First-principles data

The (010) face of GaY₆Te₅ (space group C2/m, No. 12) (film thickness 6.4 Å) was studied in PBEsol, where its work function Φ equals 3.15 eV.
Mo substituting for Ti in gamma-TiAl (space group P4/mmm) (1 in 16) was studied in HSE06, where its DOS within ~0.4 eV of EF equals 0.554 states/eV per atom.
The (100) face of NiRh₂Ta (space group I4/mmm, No. 139) (film thickness 3.9 Å) was studied in r²SCAN, where its surface energy per unit area equals 2.54 J/m².
MnW₄ (space group I4/m, No. 87) was studied in r2SCAN+rVV10 (remark: doubtful: it includes the strain energy of another functional's geometry), where its E_form equals 0.13 eV per atom.
NiRh3Al8 (space group Pm-3m) was studied in vdW-DF-cx (remark: doubtful: it includes the strain energy of another functional's geometry), where its E_form equals -0.55 eV per atom.
A (001) slab of AgYS₂ (around 12 Å in thickness, indices relative to the ordered structure's axes, outermost S exchanged for O) was studied in PBEsol, where its mean nearest-neighbour (NN) spacing equals 2.471 Å, its out-of-plane distance between the outermost atoms equals 9.187 Å and its nearest-neighbour distance from a substitution site to the rest of the slab equals 2.349 Å.
Sn substituting for Si (site 5 of 5) in CaSi2O5 (space group P-1) (1 in 8) was studied in MS1 (remark: doubtful: it includes the strain energy of another functional's geometry), where its substitutional energy equals 5.19 eV.
A substitutional S impurity at the O site (6-fold site) in Ta₂SrBa₃O₉ (space group P3̄m1, No. 164) (substitution level 1/27) was studied in r²SCAN, where its substitutional energy equals 2.71 eV.
The (112̄0) face of AuV₄AsN₂ (space group P6̄m2, No. 187) (film thickness 6.0 Å) was studied in r²SCAN, where its mean nearest-neighbour (NN) spacing equals 2.093 Å, its film thickness t from the outermost nuclear positions equals 5.462 Å and its shortest nearest-neighbor distance equals 1.837 Å.
The (101̄0) face of C14 Laves phase Tc₂Sc (film thickness 13.5 Å) was studied in LDA, where its work function Φ equals 3.44 eV.
Within TM, a substitutional Hf impurity at the Zr site (11-fold site) in Bi₂Zr₆As (space group P31m, No. 157) (substitution level 1/18) (remark: doubtful: it includes the strain energy of another functional's geometry) is found to have a substitutional energy of 0.46 eV.
NiCuZn₄Se₈ (space group F4̄3m, No. 216) was studied in TM (remark: doubtful: it includes the strain energy of another functional's geometry), where its mixing enthalpy with respect to F4̄3m Zn₅NiSe₈ and F4̄3m Cu₅NiSe₈ equals 19.22 meV atom⁻¹.
Within HSE06, the (11-20) surface of BaCu2In (space group R-3m) (9.0 Å film) is found to have a work function Φ of 3.14 eV.
CuAu-type InCuS₂ was studied in PET-OMAD-S (machine-learned potential), where its C44 equals 32.19 GPa and its νH equals 0.355.
The (100) face of Pt₃W (space group Pmmn, No. 59) (film thickness 4.5 Å) was studied in HSE06, where its work function Φ equals 5.47 eV.
The (100) face of Zn₂Cd₃S₃Se₂ (space group Imm2, No. 44) (film thickness 8.1 Å) was studied in LDA, where its E_vac − E_CBM equals 4.36 eV.